Formula & System & Functional & Remark & Result \\
\hline
Gd-for-Zr substitution at the (010)-plane 180° ferroelectric domain wall in o-phase (Pca2_1) ZrO2 & tetragonal mode in phase across the wall, in-register polar layers, -1 charge state, defect position (0, 0, 0) in nonpolar parent cell units, one defect every 54 Å² of wall, non-crossing wall motion (O within its cation tetrahedron) & r2SCAN+rVV10 & not checked against measurements; the wall slides freely from some places; uncorrected for its images' field, which can attract the wall & barrier for the wall to step through the defect (easier direction) 0.081 eV; barrier for the wall to step through the defect (harder direction) 0.198 eV; highest overall climb for the wall to pass the defect (easier direction) 0.272 eV; highest overall climb for the wall to pass the defect (harder direction) 0.342 eV \\
Hf-for-Zr substitution at the (010)-plane 180° ferroelectric domain wall in o-phase (Pca2_1) Hf0.5Zr0.5O2 & wall propagation by O passage through the cation plane, tetragonal mode flipped with zero polar-layer shift (local Pbca stacking), (001)-layered cations, defect charge 0, located at (0.5, 0, 0.5) of the nonpolar prototype cell, areal defect density 1/(53 Å²) & PBEsol on r2SCAN+rVV10 geometries & not checked against measurements & barrier for the wall to step through the defect (easier direction) 0.771 eV; barrier for the wall to step through the defect (harder direction) 0.777 eV; highest overall climb for the wall to pass the defect (easier direction) 0.772 eV; highest overall climb for the wall to pass the defect (harder direction) 0.777 eV; barrier for the same area of wall without the defect 0.729 eV \\
Gd-for-Hf substitution at the (010)-plane 180° ferroelectric domain wall in o-phase (Pca2_1) HfO2 & with the tetragonal pattern reversed and the polar layers in register, which is locally Pbca, charge -1, defect at (0, 0, 0) of the non-polar parent's cell, one defect per 53 Å² of wall, wall moving with oxygen staying in its cation tetrahedron & r2SCAN on r2SCAN+rVV10 geometries & not checked against measurements; uncorrected for its images' field, which can attract the wall & barrier for the wall to step through the defect (easier direction) 1.927 eV; barrier for the wall to step through the defect (harder direction) 1.975 eV; highest overall climb for the wall to pass the defect (easier direction) 2.249 eV; highest overall climb for the wall to pass the defect (harder direction) 2.297 eV \\
V_O at a (10-10) 180° domain wall in wurtzite ZnO & zigzag inversion domain boundary (IDB*), charge state q = +2, one defect per 201 Å² of wall, planar wall motion & r2SCAN on r2SCAN+rVV10 geometries & not checked against measurements; uncorrected for its images' field, which can attract the wall & barrier for the wall to step through the defect (easier direction) 2.076 eV; barrier for the wall to step through the defect (harder direction) 2.551 eV; highest overall climb for the wall to pass the defect (easier direction) 3.163 eV; highest overall climb for the wall to pass the defect (harder direction) 3.172 eV \\
niobium substituting for titanium at the 180-degree domain wall on (100) in tetragonal PbTiO3 & a and b fixed to the SrTiO3 lattice, q = +1, defect site (0.5, 0.5, 0.5) in the paraelectric reference cell, 65 Å² of wall per defect, wall kept planar as it moves & PBEsol on r2SCAN+rVV10 geometries & not checked against measurements; uncorrected for its images' field, which can attract the wall & barrier for the wall to step through the defect (easier direction) 0.301 eV; barrier for the wall to step through the defect (harder direction) 0.301 eV; highest overall climb for the wall to pass the defect (easier direction) 0.344 eV; highest overall climb for the wall to pass the defect (harder direction) 0.344 eV \\
Hf_Nb defect at the (11-20) 180° domain wall in R3c LiNbO3 & on the Y wall with the defect in charge state -1 at (0.5, 0.5, 0.5) of the paraelectric parent's rhombohedral cell, one defect every 82 Å² of wall & r2SCAN on r2SCAN+rVV10 geometries & not checked against measurements; uncorrected for its images' field, which can attract the wall & barrier for the wall to step through the defect (easier direction) 0.114 eV; barrier for the wall to step through the defect (harder direction) 0.115 eV; highest overall climb for the wall to pass the defect (easier direction) 0.334 eV; highest overall climb for the wall to pass the defect (harder direction) 0.335 eV \\
In dopant on the Al sublattice at the (10-10)-plane 180° domain wall in wurtzite AlN & zigzag inversion domain boundary (IDB*), charge state q = 0, one defect per 185 Å² of wall, planar wall motion & PBEsol on r2SCAN+rVV10 geometries & not checked against measurements & barrier for the wall to step through the defect (easier direction) 5.680 eV; barrier for the wall to step through the defect (harder direction) 5.767 eV; highest overall climb for the wall to pass the defect (easier direction) 5.832 eV; highest overall climb for the wall to pass the defect (harder direction) 5.837 eV; barrier for the same area of wall without the defect 5.594 eV \\
O dopant on the N sublattice at the (21-30)-plane 180° domain wall in wurtzite AlN & IDB*, kink density 1 per 2.5 cells, wall displacement via kink migration, charge +1, wall coverage one defect per 123 Å² & LDA on r2SCAN+rVV10 geometries & not checked against measurements; uncorrected for its images' field, which can attract the wall & barrier for the wall to step through the defect (easier direction) 1.039 eV; barrier for the wall to step through the defect (harder direction) 1.042 eV; highest overall climb for the wall to pass the defect (easier direction) 1.588 eV; highest overall climb for the wall to pass the defect (harder direction) 1.600 eV \\
Sc in place of Al at the 180° domain wall on (21-30) in wurtzite AlN & an IDB* with a kink every 2½ cells, whose step moves those kinks, at +2% biaxial strain across the polar axis, charge 0, one defect per 82 Å² of wall & r2SCAN+rVV10 & not checked against measurements & barrier for the wall to step through the defect (easier direction) 0.661 eV; barrier for the wall to step through the defect (harder direction) 0.669 eV; highest overall climb for the wall to pass the defect (easier direction) 0.962 eV; highest overall climb for the wall to pass the defect (harder direction) 1.024 eV; barrier for the same area of wall without the defect 0.835 eV \\
Fe dopant on the Al sublattice at the (11-20)-plane 180° domain wall in wurtzite AlN & armchair inversion domain boundary, supercell charge 0, wall cross-section 107 Å² per defect, wall advancing without bending & HSE06 on r2SCAN+rVV10 geometries & not checked against measurements & barrier for the wall to step through the defect (easier direction) 1.945 eV; barrier for the wall to step through the defect (harder direction) 1.945 eV; highest overall climb for the wall to pass the defect (easier direction) 2.090 eV; highest overall climb for the wall to pass the defect (harder direction) 2.090 eV; barrier for the same area of wall without the defect 2.017 eV \\
B dopant on the Al sublattice at the (21-30)-plane 180° domain wall in wurtzite AlN & +2% biaxial basal-plane strain, IDB* whose step shifts kinks spaced 2½ cells apart, defect in charge state 0, 82 Å² of boundary per defect & r2SCAN+rVV10 & not checked against measurements & barrier for the wall to step through the defect (easier direction) 0.620 eV; barrier for the wall to step through the defect (harder direction) 0.624 eV; highest overall climb for the wall to pass the defect (easier direction) 0.980 eV; highest overall climb for the wall to pass the defect (harder direction) 0.980 eV; barrier for the same area of wall without the defect 0.835 eV \\
Sc_Li defect at the (11-20) 180° domain wall in R3c LiNbO3 & on the Y wall with the defect in charge state +2 at (0.25, 0.25, 0.25) of the paraelectric parent's rhombohedral cell, one defect every 82 Å² of wall & r2SCAN on r2SCAN+rVV10 geometries & not checked against measurements; uncorrected for its images' field, which can attract the wall & barrier for the wall to step through the defect (easier direction) 0.627 eV; barrier for the wall to step through the defect (harder direction) 0.674 eV; highest overall climb for the wall to pass the defect (easier direction) 0.739 eV; highest overall climb for the wall to pass the defect (harder direction) 0.746 eV \\
Al-for-Hf substitution at the (100)-plane 180° ferroelectric domain wall in o-phase (Pca2_1) HfO2 & tetragonal mode in phase across the wall, in-register polar layers, -1 charge state, defect position (0, 0, 0) in nonpolar parent cell units, one defect every 51 Å² of wall, non-crossing wall motion (O within its cation tetrahedron) & LDA on r2SCAN+rVV10 geometries & not checked against measurements; the fixed cell favours places midway through a step; depends on the cell's width; uncorrected for its images' field, which can attract the wall & barrier for the wall to step through the defect (easier direction) 0.199 eV; barrier for the wall to step through the defect (harder direction) 0.199 eV; highest overall climb for the wall to pass the defect (easier direction) 0.422 eV; highest overall climb for the wall to pass the defect (harder direction) 0.428 eV \\
V_N at a (10-10) 180° domain wall in wurtzite AlN & zigzag IDB* kept flat while moving past a defect of charge +1, one per 92 Å² of wall, crystal biaxially strained by -2% in the basal plane & LDA on r2SCAN+rVV10 geometries & not checked against measurements; uncorrected for its images' field, which can attract the wall & barrier for the wall to step through the defect (easier direction) 3.150 eV; barrier for the wall to step through the defect (harder direction) 3.435 eV; highest overall climb for the wall to pass the defect (easier direction) 3.964 eV; highest overall climb for the wall to pass the defect (harder direction) 3.979 eV \\
Y_Al–O_N pair at the 180° (10-10) domain wall in wurtzite AlN & inversion domain boundary of zigzag IDB* type, charge state +1, defect occupying (0.333, 0.667, 0) and (0.333, 0.667, -0.5) in paraelectric-cell coordinates, wall area per defect 93 Å², wall advancing as a flat plane & PBEsol on r2SCAN+rVV10 geometries & not checked against measurements; uncorrected for its images' field, which can attract the wall & barrier for the wall to step through the defect (easier direction) 3.281 eV; barrier for the wall to step through the defect (harder direction) 3.464 eV; highest overall climb for the wall to pass the defect (easier direction) 3.451 eV; highest overall climb for the wall to pass the defect (harder direction) 3.464 eV \\
a vacancy of O at the 180° domain wall on (010) in polar orthorhombic (Pca21) ZrO2 & with the tetragonal pattern kept and the polar layers in register, charge 0, defect at (0.25, 0.75, 0.25) of the non-polar parent's cell, 3-fold O site, one defect per 54 Å² of wall, wall moving with oxygen staying in its cation tetrahedron & r2SCAN+rVV10 & not checked against measurements & barrier for the wall to step through the defect (easier direction) 0.012 eV; barrier for the wall to step through the defect (harder direction) 0.131 eV; highest overall climb for the wall to pass the defect (easier direction) 0.276 eV; highest overall climb for the wall to pass the defect (harder direction) 0.276 eV; barrier for the same area of wall without the defect 0.096 eV \\
Hf dopant on the Al sublattice at the (10-10)-plane 180° domain wall in wurtzite AlN & zigzag IDB* kept flat while moving past a defect of charge +1, one per 94 Å² of wall, crystal biaxially strained by +4% in the basal plane & HSE06 on r2SCAN+rVV10 geometries & not checked against measurements; uncorrected for its images' field, which can attract the wall & barrier for the wall to step through the defect (easier direction) 1.708 eV; barrier for the wall to step through the defect (harder direction) 1.792 eV; highest overall climb for the wall to pass the defect (easier direction) 2.097 eV; highest overall climb for the wall to pass the defect (harder direction) 2.127 eV \\
Mg dopant on the Al sublattice at the (10-10)-plane 180° domain wall in wurtzite AlN & zigzag IDB* kept flat while moving past a defect of charge -1, one per 93 Å² of wall, crystal biaxially strained by +2% in the basal plane & LDA on r2SCAN+rVV10 geometries & not checked against measurements; uncorrected for its images' field, which can attract the wall & barrier for the wall to step through the defect (easier direction) 2.231 eV; barrier for the wall to step through the defect (harder direction) 2.440 eV; highest overall climb for the wall to pass the defect (easier direction) 2.499 eV; highest overall climb for the wall to pass the defect (harder direction) 2.516 eV \\
O–H⁺ bonded proton at the (010)-plane 180° domain wall in Pca2₁ orthorhombic HfO2 & with the tetragonal pattern reversed and the polar layers in register, which is locally Pbca, charge +1, defect at (0.25, 0.75, 0.25) of the non-polar parent's cell, 3-fold O site, one defect per 53 Å² of wall, wall moving with oxygen staying in its cation tetrahedron & r2SCAN on r2SCAN+rVV10 geometries & not checked against measurements; a lower path may be missing; uncorrected for its images' field, which can attract the wall & barrier for the wall to step through the defect (easier direction) 2.513 eV; barrier for the wall to step through the defect (harder direction) 2.559 eV; highest overall climb for the wall to pass the defect (easier direction) 2.544 eV; highest overall climb for the wall to pass the defect (harder direction) 2.559 eV \\
Ca_Li defect at the (11-20) 180° domain wall in R3c LiNbO3 & on the Y wall with the defect in charge state +1 at (0.25, 0.25, 0.25) of the paraelectric parent's rhombohedral cell, one defect every 82 Å² of wall & LDA on r2SCAN+rVV10 geometries & not checked against measurements; uncorrected for its images' field, which can attract the wall & barrier for the wall to step through the defect (easier direction) 0.099 eV; barrier for the wall to step through the defect (harder direction) 0.155 eV; highest overall climb for the wall to pass the defect (easier direction) 0.184 eV; highest overall climb for the wall to pass the defect (harder direction) 0.204 eV \\
La_Hf–V_O pair at the 180° (010) DW in polar o-phase Hf0.5Zr0.5O2 (Pca2_1) & tetragonal pattern preserved, polar layers aligned, layered cation ordering along c, charge state +1, defect at (0, 0, 0) and (0.25, -0.25, 0.25) in the nonpolar parent cell, 3-fold coordinated O site, one defect per 53 Å² of wall area, wall motion with O remaining inside its cation tetrahedron & r2SCAN+rVV10 & not checked against measurements; the defect changes its form as the wall passes; a layer can be half reversed, so the wall's places are only nominal; the defect's form is only metastable; the wall slides freely from some places; uncorrected for its images' field, which can attract the wall & barrier for the wall to step through the defect (easier direction) 0.039 eV; barrier for the wall to step through the defect (harder direction) 1.507 eV \\
Ta dopant on the Ga sublattice at the (21-30)-plane 180° domain wall in wurtzite GaN & IDB*, kink density 1 per 2.5 cells, wall displacement via kink migration, charge +2, wall coverage one defect per 87 Å² & LDA on r2SCAN+rVV10 geometries & not checked against measurements; uncorrected for its images' field, which can attract the wall & barrier for the wall to step through the defect (easier direction) 0.661 eV; barrier for the wall to step through the defect (harder direction) 0.666 eV; highest overall climb for the wall to pass the defect (easier direction) 1.349 eV; highest overall climb for the wall to pass the defect (harder direction) 1.349 eV \\
Y dopant on the Al sublattice at the (10-10)-plane 180° domain wall in wurtzite AlN & zigzag IDB* kept flat while moving past a defect of charge 0, one per 94 Å² of wall, crystal biaxially strained by +4% in the basal plane & LDA on r2SCAN+rVV10 geometries & not checked against measurements & barrier for the wall to step through the defect (easier direction) 1.764 eV; barrier for the wall to step through the defect (harder direction) 1.984 eV; highest overall climb for the wall to pass the defect (easier direction) 2.022 eV; highest overall climb for the wall to pass the defect (harder direction) 2.032 eV; barrier for the same area of wall without the defect 1.817 eV \\
In_Li defect at the (11-20) 180° domain wall in R3c LiNbO3 & on the Y wall with the defect in charge state +2 at (0.25, 0.25, 0.25) of the paraelectric parent's rhombohedral cell, one defect every 82 Å² of wall & r2SCAN on r2SCAN+rVV10 geometries & not checked against measurements; uncorrected for its images' field, which can attract the wall & barrier for the wall to step through the defect (easier direction) 0.423 eV; barrier for the wall to step through the defect (harder direction) 0.439 eV; highest overall climb for the wall to pass the defect (easier direction) 0.555 eV; highest overall climb for the wall to pass the defect (harder direction) 0.556 eV \\
zirconium substituting for titanium at the 180-degree domain wall on (100) in tetragonal BaTiO3 & a and b fixed to the SrTiO3 lattice, q = 0, defect site (0.5, 0.5, 0.5) in the paraelectric reference cell, 65 Å² of wall per defect, wall kept planar as it moves & PBEsol on r2SCAN+rVV10 geometries & not checked against measurements & barrier for the wall to step through the defect (easier direction) 0.182 eV; barrier for the wall to step through the defect (harder direction) 0.183 eV; highest overall climb for the wall to pass the defect (easier direction) 0.334 eV; highest overall climb for the wall to pass the defect (harder direction) 0.334 eV; barrier for the same area of wall without the defect 0.307 eV \\
a vacancy of O at the 180° domain wall on (100) in tetragonal PbTiO3 & with a and b clamped to SrTiO3, charge +2, defect at (0.5, 0.5, 0) of the non-polar parent's cell, one defect per 65 Å² of wall, wall moving held flat & r2SCAN+rVV10 & not checked against measurements; the defect partly reverses its neighbours; uncorrected for its images' field, which can attract the wall & barrier for the wall to step through the defect (easier direction) 0.194 eV; barrier for the wall to step through the defect (harder direction) 0.194 eV; highest overall climb for the wall to pass the defect (easier direction) 0.563 eV; highest overall climb for the wall to pass the defect (harder direction) 0.565 eV \\
N in place of O at the 180° domain wall on (010) in polar orthorhombic (Pca21) Hf0.5Zr0.5O2 & with the tetragonal pattern reversed and the polar layers in register, which is locally Pbca, cations ordered in planes that alternate along c, at +1% biaxial strain across the polar axis, charge -1, defect at (0.25, 0.75, 0.25) of the non-polar parent's cell, 3-fold O site, one defect per 53 Å² of wall, wall moving with oxygen crossing the cation plane & r2SCAN on r2SCAN+rVV10 geometries & not checked against measurements; uncorrected for its images' field, which can attract the wall & barrier for the wall to step through the defect (easier direction) 0.821 eV; barrier for the wall to step through the defect (harder direction) 0.886 eV; highest overall climb for the wall to pass the defect (easier direction) 0.883 eV; highest overall climb for the wall to pass the defect (harder direction) 0.919 eV \\
F dopant on the N sublattice at the (10-10)-plane 180° domain wall in wurtzite GaN & zigzag inversion domain boundary (IDB*), charge state q = +2, one defect per 99 Å² of wall, planar wall motion & r2SCAN+rVV10 & not checked against measurements; uncorrected for its images' field, which can attract the wall & barrier for the wall to step through the defect (easier direction) 2.803 eV; barrier for the wall to step through the defect (harder direction) 3.399 eV; highest overall climb for the wall to pass the defect (easier direction) 3.817 eV; highest overall climb for the wall to pass the defect (harder direction) 3.870 eV \\
Ga dopant on the Al sublattice at the (11-20)-plane 180° domain wall in wurtzite AlN & armchair inversion domain boundary, supercell charge 0, wall cross-section 107 Å² per defect, wall advancing without bending & r2SCAN on r2SCAN+rVV10 geometries & not checked against measurements & barrier for the wall to step through the defect (easier direction) 2.054 eV; barrier for the wall to step through the defect (harder direction) 2.054 eV; highest overall climb for the wall to pass the defect (easier direction) 2.168 eV; highest overall climb for the wall to pass the defect (harder direction) 2.168 eV; barrier for the same area of wall without the defect 2.048 eV \\
Sr in place of Al at the 180° domain wall on (10-10) in wurtzite AlN & the zigzag inversion boundary IDB*, charge -1, one defect per 93 Å² of wall, wall moving held flat & LDA on r2SCAN+rVV10 geometries & not checked against measurements; uncorrected for its images' field, which can attract the wall & barrier for the wall to step through the defect (easier direction) 3.300 eV; barrier for the wall to step through the defect (harder direction) 3.583 eV; highest overall climb for the wall to pass the defect (easier direction) 3.501 eV; highest overall climb for the wall to pass the defect (harder direction) 3.583 eV \\
N-bonded Hi⁺ at the (10-10) 180° domain wall in w-GaN & zigzag inversion domain boundary (IDB*), charge state q = +1, one defect per 99 Å² of wall, planar wall motion & r2SCAN on r2SCAN+rVV10 geometries & not checked against measurements; uncorrected for its images' field, which can attract the wall & barrier for the wall to step through the defect (easier direction) 2.711 eV; barrier for the wall to step through the defect (harder direction) 3.393 eV; highest overall climb for the wall to pass the defect (easier direction) 4.028 eV; highest overall climb for the wall to pass the defect (harder direction) 4.121 eV \\
C in place of N at the 180° domain wall on (10-10) in wurtzite AlN & the zigzag inversion boundary IDB*, at -2% biaxial strain across the polar axis, charge -1, one defect per 92 Å² of wall, wall moving held flat & LDA on r2SCAN+rVV10 geometries & not checked against measurements; uncorrected for its images' field, which can attract the wall & barrier for the wall to step through the defect (easier direction) 3.472 eV; barrier for the wall to step through the defect (harder direction) 3.627 eV; highest overall climb for the wall to pass the defect (easier direction) 3.770 eV; highest overall climb for the wall to pass the defect (harder direction) 3.790 eV \\